Computed values

HSE06 run on clausthalite (PbSe), Mo on the Pb site (Mo_Pb) (remark: this charge state isn't settled) finished: nearest-neighbor Mo-Se distance (charge state +1) = 2.65 Å, Mo off-site displacement, q = +1 = 0.02 Å
DD-RSH-CAM run on ordered Mg0.125Zn0.875Se (space group F-43m, cubic), Mo on the Zn site (Mo_Zn), ordered alloy, Wyckoff position 4b, coordinated by 4 Se at an average distance of 2.47 Å finished: nearest-neighbor Mo-Se distance (charge state +2) = 2.44 Å, Mo off-site displacement, q = +2 = 0.04 Å, nearest-neighbor Mo-Se distance (charge state +1) = 2.48 Å, Mo off-site displacement, q = +1 = 0.12 Å, nearest-neighbor Mo-Se distance (charge state 0) = 2.54 Å, Mo off-site displacement, q = 0 = 0.05 Å